Computed values

| compound | case | theory | remark | shift in adsorption energy vs. the clean surface (positive if weaker) [eV] |
|---|---|---|---|---|
| MoH2Cp2 adsorbed on Mo(110) precovered with 11.4 NH per nm² | periodic surface cell of 1.75 square nanometres | RPBE//rev-vdW-DF2 | the same calculation in rev-vdW-DF2 missed its lab check on clean surfaces; it may split as it lands; an adsorbate's ring lies on the surface, and has nearly left its metal; an adsorbed state may be short-lived; it binds differently on the clean surface | 2.69 |
| Ru(dmpd)2 adsorbed on Ru(10-15) precovered with 5.9 CO per nm² | 1.69 nm² cell, dmpd: 2,4-dimethylpentadienyl | r²SCAN+rVV10//rev-vdW-DF2 | the same calculation in rev-vdW-DF2 missed its lab check on clean surfaces; an adsorbed state may be short-lived; it binds differently on the clean surface | 1.19 |
| SiH3SiH2SiH2 adsorbed on Ni/Si-terminated NiSi(111) precovered with 1.9 dmap per nm² | 1.54 nm² cell, dmap: 1-dimethylamino-2-propoxide | rev-vdW-DF2 | this method missed its lab check on clean surfaces; the layer has a lower arrangement that the search missed; the clean surface's cell may differ in width | 0.04 |
| CH₃-precovered (5.6 nm⁻²), Al-terminated RuAl(100) with adsorbed RuF₅ | periodic surface cell of 1.07 square nanometres | rev-vdW-DF2 | this method missed its lab check on clean surfaces; the layer rearranges into a higher form than its reference, and a lower one may exist; it may split as it lands | 1.56 |
| N(CH₃)₂-precovered (3.7 nm⁻²), Si-terminated Mo₃Si(110) with adsorbed SiH₂I₂ | periodic surface cell of 1.35 square nanometres | rev-vdW-DF2 | this method missed its lab check on clean surfaces; the layer rearranges into a higher form than its reference, and a lower one may exist; an adsorbed state may be short-lived; it may split as it lands; the search may have missed a lower arrangement of the layer | 0.57 |
| SiHI₂ adsorbate on delta-Ni₂Si(100) indexed with b < a < c, Ni termination, precovered with Si at 13.4 nm⁻² | periodic surface cell of 1.05 square nanometres | RPBE//rev-vdW-DF2 | the same calculation in rev-vdW-DF2 missed its lab check on clean surfaces; the surface itself rearranges; an adsorbed state may be short-lived | 1.00 |
| SiH3CH3 adsorbed on Si-terminated C54-TiSi2(111) precovered with 3.9 (Cp) per nm² | 1.82 nm² cell | RPBE//rev-vdW-DF2 | the same calculation in rev-vdW-DF2 missed its lab check on clean surfaces; the layer has a lower arrangement that the search missed; the clean surface's cell may differ in width; it binds differently on the clean surface | -0.03 |
| Al(CH3CH(CH2)CH3)3 adsorbed on Al/Sc-terminated Al3Sc(111) precovered with 5.4 I per nm² | periodic surface cell of 2.03 square nanometres | optB88-vdW//rev-vdW-DF2 | the same calculation in rev-vdW-DF2 missed its lab check on clean surfaces; it binds differently on the clean surface | 0.62 |